Simulation summary

formula & symmetry & case & functional & remark & result & experiment \\
\hline
AuBa$_2$As & Cmcm & - & r2SCAN+rVV10 & - & free path beyond which half of the heat is carried at 300 K by the Boltzmann equation in r2SCAN 13.8 nm; share of the heat-carrying phonons' scattering that is by four-phonon collisions at 300 K by the Boltzmann equation in r2SCAN 15.2 % & - \\
PdCuO$_2$ & P4$_2$/mmc & - & r2SCAN+U & - & calculated least direct gap 1.46 eV & - \\
Sc2MgB6 & Pmma & - & r²SCAN & - & density 3.34 g/cm³; energy above competing phases 4 meV/atom; cohesive energy 5.88 eV/atom; states at Fermi level 0.26 per eV per atom & - \\
Nb$_{12}$HfO$_{29}$ & I$\bar{4}$m2 & (101) surface plane & r²SCAN & - & surface energy 0.96 J/m2 & - \\
In5Ga2 & Ibam & - & r²SCAN & - & formation energy 0.04 eV/atom & - \\
Ca$_4$LiNaSb$_2$O$_2$ & P2/m & - & HSE06 with spin-orbit coupling where it matters, over all directions & - & mean electron effective mass 0.33 m_e & - \\
beta1-trinickel silicide & - & element: Ni & r2SCAN, harmonic & - & root-mean-square displacement of Ni along one axis at 298 K by r2SCAN 0.067 Å & - \\
gadolinium orthoaluminate perovskite & Pnma & (001) surface plane & r²SCAN & - & surface energy 1.75 J/m2 & - \\
BaCaTl6 & P4/mmm & (112) surface & r²SCAN & - & work function 3.20 eV & - \\
Lu2Mo4O15 & P21/c & - & HSE06 & - & volume 15.8 Å³/atom & - \\
orthorhombic barium silicide & Pnma & temperature: 300 & r²SCAN & - & lattice thermal conductivity along c at 300 K by the Boltzmann equation in r2SCAN 1.45 W/(m K) & thermal conductivity 1.55 W/(m K) (293 K, approximate) \\
AuCu$_3$Tc$_4$Sc$_8$ & Pm$\bar{3}$m & - & r²SCAN & - & density 6.96 g/cm³; energy above competing phases 47 meV/atom; cohesive energy 4.84 eV/atom; states at Fermi level 0.37 per eV per atom & - \\
Ni$_3$Co$_2$Ti$_4$ScLi$_3$Ge$_5$ & C2 & temperature: 600, doping: 21 & a constant relaxation time in r2SCAN with spin-orbit coupling & - & Seebeck coefficient with 10²¹ electrons per cm³ at 600 K from the bands alone -149 μV/K; Seebeck coefficient with 10²¹ holes per cm³ at 600 K from the bands alone 234 μV/K & - \\
LuCa$_2$Se$_2$S & P$\bar{3}$m1 & - & r²SCAN & - & width of the clear window above the lowest plasmon 1.88 eV; width of the hyperbolic range of photon energy 0.30 eV; chroma C* 22; lightness L* 27; redness a* 1; yellowness b* -22 & - \\
BeGaAsTe & P3m1 & - & r2SCAN+rVV10 & without LO-TO splitting & highest zone-center phonon frequency 545 cm-1 & - \\
SrO$_3$ & Aea2 & - & r²SCAN & - & lattice thermal conductivity in its best direction at 300 K by the Boltzmann equation in r2SCAN 2.64 W/(m K) & - \\